Ba2TiSnO6 in P4/mmm, -0.5% equibiaxial strain in (001) by CHGNet 0.3.0+D3(BJ) (machine-learned potential) -> energy relative to the unstrained structure 0.631 meV/atom, mean in-plane normal stress in the tension-positive convention -1.453 GPa
Zn4InGaO7 in P63/mmc, +2.4% biaxial strain in the (0001) plane by MACE-MPA-0 (machine-learned potential) -> energy relative to the unstrained structure 9.657 meV/atom, mean in-plane normal stress in the tension-positive convention 5.027 GPa
Hg2Zn5S6Te in R3m, (0001) plane strained biaxially by +2%, remaining dimensions unchanged by DFT-LDA -> energy relative to the unstrained structure 8.136 meV/atom, mean in-plane normal stress in the tension-positive convention 2.876 GPa
ordered W0.25Mo0.75 in P2/m, -0.75% equibiaxial strain in (001) by EAM (force field) -> energy relative to the unstrained structure 2.709 meV/atom, mean in-plane normal stress in the tension-positive convention -3.694 GPa
LuAl3O6 in R3, +0.75% biaxial strain in the (11-20) plane by DFT (PBE) -> energy relative to the unstrained structure 1.022 meV/atom, mean in-plane normal stress in the tension-positive convention 2.416 GPa
Sn3Ge5 in Pm, +1% biaxial strain in the (001) plane, other dimensions held by GFN1-xTB (tight binding) -> energy relative to the unstrained structure 1.747 meV/atom, mean in-plane normal stress in the tension-positive convention 1.050 GPa
cubic perovskite caesium lead fluoride, -2% equibiaxial strain in (001) by DFT (PBE) -> energy relative to the unstrained structure 6.372 meV/atom, mean in-plane normal stress in the tension-positive convention -2.006 GPa
ordered In0.5Ga0.25Al0.25As in Pmm2, +1.2% equibiaxial strain in (010) by CHGNet 0.3.0 (machine-learned potential) -> energy relative to the unstrained structure 1.217 meV/atom, mean in-plane normal stress in the tension-positive convention 0.602 GPa